Crystal; Space group; Theory; Remark; net spin moment [μB/atom]
Li3GaAl2O6; C2/m, No. 12; r²SCAN; -; 0.00
ordered Ba0.875Sr0.125; Im-3m, No. 229; r²SCAN; -; 0.00
Na2CaTiS4; C2, No. 5; r²SCAN+rVV10; -; 0.00
CsAu3; R-3m, No. 166; GGA-PBEsol; -; 0.00
PtSnS3; Pnma, No. 62; HSE06+D3; -; 0.00
CsScPd5Te2; P4/mmm, No. 123; r²SCAN+rVV10; -; 0.00
YRh3Si2; Imma, No. 74; r²SCAN+rVV10; -; 0.00
Hg2AlF5·2H2O; I4cm, No. 108; r²SCAN+rVV10; -; 0.00
LiScCdP2; P3m1, No. 156; r²SCAN+rVV10; -; 0.00
TbPb2Bi; P4/mmm, No. 123; r²SCAN+rVV10; 4f moments left out; 0.00
BaCdAlH; P4/nmm, No. 129; rev-vdW-DF2; -; 0.00
CsPd3HgS2; R-3m, No. 166; r²SCAN; -; 0.00
TlYP2Se6; P21; r²SCAN+rVV10; -; 0.00
SbF4; Cm, No. 8; r²SCAN+D4; -; 0.00
In3P2SI; Pmn21, No. 31; r²SCAN+rVV10; -; 0.00
NaPtAs; P213, No. 198; r²SCAN; -; 0.00